DFT results

clean C54-TiSi2(001) slab, surface Si atom (bonded to H, Si and 4 Ti; level with the adsorbate-free surface's top heavy atom) beside reacted H2S (split into SH (on Si and Ti) and H (on Si and Ti)), areal coverage of 0.64 per square nanometer / r2SCAN+rVV10 (remark: the thin slab distorts; the surface is metastable, as it has a lower form; other products may be lower) / bond length d(Si-H): 1.62 Å / bond length d(Si-Si): 2.55 Å / shortest Si–Ti bond length: 2.58 Å / longest Si–Ti bond length: 3.04 Å